Simulation summary

V3Mg2O8 (space group P6_3mc, hexagonal)
functional: r2SCAN+U
shear modulus: 69 GPa
Young's modulus: 181 GPa

SnAl4C4 (space group P6_3mc, hexagonal)
functional: DFT (r2SCAN)
shear modulus: 111 GPa
Young's modulus: 270 GPa